Simulation summary

Formula	Symmetry	Functional	Result
Sc4CuAu3	R-3m	r2SCAN	field gradient Vzz (Cu) -0.16 ×10²¹ V/m²; field gradient's asymmetry (Cu) 0.00; quadrupole coupling size (Cu) 0.835 MHz; highest NQR line (Cu) 0.418 MHz
Cs3Dy2YTe6	C2/m	r2SCAN+rVV10	electron mass (along b) 0.41 m_e; electron mass (along a) 0.41 m_e; electron mass (normal to the ab plane) 0.59 m_e